TiPb3O5 [P21], Pb-site Sb (site 2 of 3), 1 in 12 by r2SCAN → cell parameter a 5.420 Å, unit-cell parameter b 10.60 Å, c-axis length 5.601 Å, avg. dopant–NN distance (4 neighbors) 2.122 Å, relative change in volume per atom -1.124 %
Mg2Cd3S4Se [Imm2], P substituting for S (site 2 of 4), 1 in 20 by HSE06 → cell parameter a 4.147 Å, unit-cell parameter b 4.124 Å, c-axis length 29.31 Å, avg. dopant–NN distance (4 neighbors) 2.568 Å, relative change in volume per atom 0.221 %
GaAu4Ba2Ge3 [P-4m2] by r2SCAN → cell parameter a 4.624 Å, c-axis length 10.62 Å
AlNiPtMg [F-43m] by r2SCAN → cell parameter a 6.036 Å